Mg1 S1 Se1 Zn1 in Pmm2 | r²SCAN | a 3.983 angstrom | b 4.017 angstrom | lattice parameter c 5.684 angstrom | volumetric mass density 3.665 g cm⁻³ | average nearest-neighbor distance ⟨d$_{NN}$⟩ 2.413 angstrom
Al4 Hf1 Ta1 in F$\bar{4}$3m | GGA-PBEsol | formation energy -0.3 eV atom⁻¹